Crystal	Case	Theory	Remark	log10 of the Ru(0001)/SiO2 uptake rate ratio at 150 °C	log10 of the Ru(0001)/SiO2 uptake rate ratio at 250 °C	log10 of the Ru(0001)/SiO2 uptake rate ratio at 350 °C
clean Ru(0001) vs. amorphous SiO2 with 4.1 OH/nm²	initial uptake of tetrakis(dimethylamido)titanium after the inhibitor bis(dimethylamino)dimethylsilane (100 Pa; a full layer wherever it stays), under 10 Pa of precursor	transition-state theory on r²SCAN+rVV10 (no better than guessing on published processes)	this method missed its lab check on sticking probabilities; first steps on ideal surfaces, not a film's selectivity; one patch of a glass that a learned potential made; the slab has a lower form; this approach missed its lab check on selectivity; uptake on Ru(0001) may be too high; uptake on SiO2 may be too high	-9.9	-8.6	-7.7